formula	symmetry	case	theory	D(E) averaged from about 0.2 eV below to about 0.2 eV above EF [states/eV per atom]
Sr₂HfMoN₄	C2/m, No. 12	-	revPBE	0.502
In₂PSb	P3m1, No. 156	ε_biax = +1% in the (0001) plane, all other strains zero	PBE+D3	0.052
Ag₂CuSn	P3m1, No. 156	-	WC	0.326
SrCaRu₂O₆	I4̄2m, No. 121	+2% [100] uniaxial strain	SCAN	0.763